DFT results

Within LAK on r²SCAN geometries, an In atom (bonded to 6 O; 3.51 Å from the defect) at an O vacancy (charge +2; the missing O was bonded to 1 In, 1 Ga and 2 Zn; nearest metals Zn at 2.2 Å, In at 2.5 Å, Ga at 2.7 Å, Zn at 3.0 Å and In at 3.5 Å) in a-InGaZnO4 (cooling rate 3 K/ps) (remark: such values missed their lab check, which had only other elements; a learned potential made the glass; includes a lasting rearrangement of the glass) is found to have a quadrupole coupling C_Q of ¹¹⁵In of 93 MHz.
Within LAK on r²SCAN geometries, an In atom (bonded to 6 O; 3.76 Å from the defect) at an O vacancy holding one H (charge -1; as H on metal; the missing O was bonded to 3 In and 1 Zn; nearest metals In at 1.7 Å, In at 2.3 Å, In at 2.5 Å, In at 2.5 Å and Zn at 3.5 Å) in amorphous In-Zn-O with In:Zn = 1:1 (remark: such values missed their lab check, which had only other elements; a learned potential made the glass; it may ionize in a larger cell; metals trap two of the electrons, and in HSE06 such forms are almost never as stable as charge +1) is found to have a quadrupole coupling C_Q of ¹¹⁵In of 234 MHz.